Calculated properties

When rhombohedral Al6N5As (R3) (biaxial ε∥ = +0.5%, (0001) plane) is calculated with rSCAN, the electron band mass is 0.26 mₑ.

We ran r2SCAN on hexagonal AuAgAl2O4 (P-6m2) and found that its electron band mass is 0.56 mₑ.

When TeSe3O8 (C2) is calculated with PBEsol, the electron band mass is 0.90 mₑ.

When palmierite-type strontium orthovanadate (biaxial ε∥ = -1%, (10-10) plane) is calculated with PBEsol (remark: doubtful), the electron band mass is 1.97 mₑ.

When orthorhombic Pt3Ti3Ge2Si (Imm2) is calculated with PBEsol (remark: doubtful), the electron band mass is 0.53 mₑ.

When tetragonal CuAgSr2S2F2 (P-4m2) is calculated with PBEsol, the electron band mass is 0.32 mₑ.

We ran MN15-L on monoclinic AlBNP (C2/m) and found that its electron band mass is 0.54 mₑ.

We ran r2SCAN on orthorhombic tridymite (silica) (C2221) (-2% uniaxial strain parallel to [100]) and found that its electron band mass is 0.55 mₑ. Experiment gives SiO2 (amorphous) an electron mass of 0.5 m_e (film, tunnelling effective mass, thermally grown thin oxide, Fowler-Nordheim tunnelling).